Simulation summary

crystal  space group  case  method  surface energy γ [J/m^2]
Ge5Si3O16  Cmmm  (100) surface  r2SCAN meta-GGA  1.20